Simulation summary

shorted capacitor of (0001)-oriented wurtzite-type GaN with (001)-oriented, MoO$_2$-terminated SrMoO$_3$ electrodes, 8 cation planes thick, cubic perovskite SrMoO3 strained to fit the film, abrupt single-domain model, at the interface that the polarization points away from | r²SCAN+rVV10 (remark: not checked against measurements) | density of atomic contacts across the interface between film-side N and electrode-side Mo 8.9 per nm² | min. contact length (film N to electrode Mo) 1.90 Å | average length of interfacial contacts between N atoms of the film and Mo atoms of the electrode 2.19 Å | density of atomic contacts across the interface between film-side Ga and electrode-side Mo 11.4 per nm² | min. contact length (film Ga to electrode Mo) 2.83 Å | average length of interfacial contacts between Ga atoms of the film and Mo atoms of the electrode 3.10 Å